First-principles data

When a neutral Ga antisite on the Y site in tetragonal GaPt<sub>6</sub>Y (space group P4/mmm, No. 123) (supercell of 32 atoms) is calculated with HISS, the electronic DOS in a window of about ±0.4 eV centered on the Fermi energy is 0.448 states/eV per atom.
We ran HSE06 on the (11-20) face of rhombohedral AcCsSSe (space group R3m, No. 160) (thickness t = 8.9 Å) and found that its calculated E<sub>g</sub>^dir is 3.148 eV.
We ran HSE06 on the (100) face of orthorhombic Ge<sub>3</sub>La<sub>3</sub>Pd (space group Imm2, No. 44) (thickness t = 10.6 Å) and found that its electronic DOS in a window of about ±0.2 eV centered on the Fermi energy is 0.497 states/eV per atom.
When Pd3Pt3CoAl2 (space group Cm) is calculated with r²SCAN, the V/N is 14.3 A^3/atom.